crystal & symmetry & system & method & remark & result & expt. \\
\hline
tetragonal AlPS$_{2}$Se$_{2}$ & P$\bar{4}$, tetragonal & neutral interstitial phosphorus, calculated in a cell of 24 atoms & PBE0 & - & calculated width of the largest electronic gap close to E$_{F}$ 1.600 eV; calculated occupied-unoccupied gap 0.000 eV & - \\
tetragonal Cd$_{2}$SSe & P4/nmm, tetragonal & - & DFT-LDA & doubtful: it includes the strain energy of another functional's geometry & heat of formation -0.51 eV per atom & - \\
monoclinic SnPtS$_{2}$Se$_{2}$ & Pm, monoclinic & - & r2SCAN+rVV10 & - & CBM effective mass 0.70 m_e & - \\
rhombohedral InAlPAs (11$\bar{2}$0) surface & R3m, rhombohedral & d$_{slab}$ = 6.2 Å & PBE+D3(BJ) & - & E$_{vac}$ − E$_{VBM}$ 5.27 eV & - \\
CaF2 & Fm-3m & (111) surface, 15.7 Å film & PET-MAD-S 1.6 (machine-learned potential) & - & surface energy γ 0.50 J/m^2 & surface energy = 0.45 J/m² ((111) face, 298 K) \\
rhombohedral SnBiSbTe$_{4}$ & R3m, rhombohedral & neutral antisite antimony on the tin sublattice, calculated in a cell of 28 atoms & rev-vdW-DF2 & - & average outward displacement of the defect's nearest neighbors -0.035 Å; largest host-atom relaxation distance 0.042 Å & - \\
monoclinic Ga$_{2}$Al$_{3}$Sb$_{5}$ (100) surface & C2, monoclinic & d$_{slab}$ = 14.6 Å & r2SCAN+rVV10 & - & E$_{vac}$ − E$_{CBM}$ 4.21 eV & - \\
Si2AsP & Cm & - & PBE+D3(BJ) & - & average interlayer distance d 6.600 Å & - \\